Computed values

r²SCAN on r²SCAN+rVV10 geometries gives a Hf atom (in Cl4Hf; bonded to 4 Cl, and to 2 F of the surface) of reacted HfCl4 (turned into Cl4FHf (with F from the slab, on F and Ga)) on GaN(10-10), with one F on each top Ga and one H on each top N (coverage 1.01 per nm²) (remark: other products may be lower) a ground-state Bader charge of Hf of 2.48 e, a QTAIM charge of Hf in the presence of the core hole, including the hole's charge of 2.54 e and a Bader electron gain ΔN of the adsorbate in response to core ionization (overestimates the transferred charge) of 0.24.

HSE06 (relaxed in HSE06) predicts that the O-site Cl dopant in low-density a-InGaZnO$_4$ (4.75 g/cc) (on O site, pre-defect bond distances to Ga/Zn/Zn = 1.80/1.91/2.10 Å) (remark: a learned potential made the glass; not checked against measurements; one site in one model) has a Fermi level, counted upwards from the conduction band minimum, at which the ion takes two electrons and parts into a neutral O vacancy and a distant ion (charge +1) of 0.11 eV.

r²SCAN+rVV10 gives a C atom (bonded to 3 H and N; C-N 1.47 Å; one of 3 alike) of intact adsorbed SiH2(NMe2)2 on Ru(0001)-p(2×2)-O (θ = 1/4, hcp sites) (θ = 0.99 nm⁻²) (remark: at best metastable, as a reacted form is lower; a bond of the surface opens) a shortest C–H bond length of 1.09 Å, a longest C–H bond length of 1.10 Å and a height above the topmost non-hydrogen atom of the adsorbate-free surface of 1.8 Å.

r²SCAN ΔSCF on r²SCAN+rVV10 geometries gives a C atom (in C2H5Cl2HfO2; bonded to 2 H, O and C; one of 2 alike) of the adsorbed product of the step O-HfCl3* + glycol → O-HfCl2(OCH2CH2OH)* + HCl (earlier: HfCl4 binds at O-H and loses Cl as HCl) on OH-terminated α-cristobalite SiO$_2$(101) bearing 4.9 single Si–OH groups per square nanometer (θ = 0.61 nm⁻²) (remark: not checked against measurements; the product may have lower forms) a core-level C 1s binding-energy shift (relative to C bonded to 2 H, O and C in gaseous glycol, a mean over 2 such atoms) of 0.15 eV, an initial-state part of the C 1s shift (relative to C bonded to 2 H, O and C in gaseous glycol, a mean over 2 such atoms) of 1.18 eV and a final-state (screening) part of the C 1s shift (relative to C bonded to 2 H, O and C in gaseous glycol, a mean over 2 such atoms) of -1.03 eV.

transition-state theory on r²SCAN+rVV10 gives an isolated Fe adatom on the bare TiC(100) surface (remark: this method missed its lab check on barriers) a site-to-site jump frequency per path along the easiest direction at 25 °C of 3.3e+09 s⁻¹, a site-to-site jump frequency per path along the easiest direction at 100 °C of 1.4e+10 s⁻¹, a site-to-site jump frequency per path along the easiest direction at 250 °C of 7.7e+10 s⁻¹ and a site-to-site jump frequency per path along the easiest direction at 400 °C of 2e+11 s⁻¹.

PW6B95-D3(BJ)//ωB97X-D3(BJ) predicts that the gas-phase reaction BBr$_2$OH + H$_2$O → BBr(OH)$_2$ + HBr (remark: the same calculation in ωB97M-V missed its lab check on activation energies) has an activation enthalpy at 298 K relative to the separated reactants on the singlet surface of 28.5 kJ/mol.

LAK on r²SCAN geometries predicts that an O atom (bonded to 4 In; 3.36 Å from the defect) at an O vacancy holding two H (charge +2; as one H on metal and a hydroxyl; the missing O was bonded to 2 Ga and 1 Zn; nearest metals Ga at 1.8 Å, Zn at 1.9 Å, Ga at 2.8 Å, Ga at 3.2 Å and In at 3.5 Å) in amorphous In-Ga-Zn oxide (In:Ga:Zn = 10:1:1) (remark: such values missed their lab check; a learned potential made the glass; the sign means little, as η is near 1) has a nuclear quadrupole coupling constant C_Q of ¹⁷O of 1.48 MHz.

DD-PBE0 on HSE06 geometries gives Nb on Zr's site next to Y on Zr's site in monoclinic ZrO2 in P21/c (charge -1, spin 1/2, about C1 symmetry, nucleus: O with 1 Zr at 2.01 Å, 1 Nb at 2.03 Å and 1 Y at 2.29 Å, 2.03 Å from the atom with the most spin) a ¹⁷O isotropic hyperfine coupling constant of 3.58 MHz, an anisotropic ¹⁷O hyperfine coupling constant b (A∥ = a + 2b) of -4.05 MHz, a nuclear quadrupole coupling constant of ¹⁷O of -1.76 MHz and a spin density integrated over the atom's Voronoi cell of 0.036 electrons.

RPBE//r²SCAN+rVV10 predicts that the reaction O(surface) + Cl2(g) → 2 Cl(surface) + 1/2 O2(g) on initially bare tetragonal SrTiO3(001), TiO2-ended, after replacing 7.4 O per nm² by 2 Cl each (1.21 nm² cell) (remark: not checked against measurements; a rebuilt layer, which a real surface needn't reach) has a mean energy of reaction for building up this coverage from zero of -0.47 eV.

r²SCAN+rVV10//rev-vdW-DF2 gives CHC adsorbed on Ir(111) with an N precoverage of 3.9 nm⁻² (slab cell with a surface area of 1.03 nm²) (remark: the same calculation in rev-vdW-DF2 missed its lab check on clean surfaces) an E$_f$ (vs. CH$_4$(g), H$_2$(g)) of 3.19 eV and a change in E$_{ads}$ with respect to the pristine surface (positive = less strongly bound) of 0.58 eV.

PBEsol on r²SCAN geometries gives cadmium diffusion via vacancies in N1 Ta1 in P$\bar{6}$m2, No. 187 (N sublattice, paired with V_N, rich limits at the elemental references or the onset of spontaneous vacancy formation, other compounds not considered) (remark: the same calculation in r2SCAN missed its lab check; may not be converged with the cell's size; a structure wasn't relaxed in its final electronic state; diffusion in real samples may be far faster) an activation energy for diffusion including vacancy formation in the tantalum-rich limit of 4.96 eV and an activation energy for diffusion including vacancy formation in the nitrogen-rich limit of 7.63 eV.

r2SCAN predicts that a Zn atom (bonded to 4 O; 2.96 Å from the defect) at interstitial H (charge +1; as a hydroxyl; nearest metals Zn at 2.3 Å, Zn at 2.5 Å, Zn at 2.5 Å, Zn at 2.6 Å and Zn at 2.7 Å) in amorphous gallium-zinc oxide (1:5 Ga:Zn) (remark: not checked against measurements; a learned potential made the glass; without the cell's charged background, about 0.2 eV higher per unit of positive charge; with the core hole its sign may differ) has an initial-state contribution to the Zn 1s binding energy shift from the average over Zn atoms in the defect-free film of 0.09 eV and an initial-state Zn 1s core-level binding energy shift relative to the same atom in the defect-free structure of 0.12 eV.